At the HSE06 ΔSCF on r2SCAN+rVV10 geometries level, a surface Zn atom (bonded to 3 O, and to O of the adsorbate; 1.2 Å below the adsorbate-free surface's top heavy atom) beside reacted iPrOH (split into C3H7O (on Zn) and H (on O)) on hydroxylated wz-ZnO(0001) (5.6 μ-OH nm⁻²) (adsorbed at an areal density of 0.92/nm²) (remark: the slab has an unscreened polarization field; the slab's own field lowers the top's lines by roughly 0.2 eV against the substrate's; its calibration, in a metal, may not carry over; other products may be lower) shows an EB(Zn 2p3/2) (adsorbate-free surface E_vac = 0, calibrated to one experimental line) of 1024.24 eV.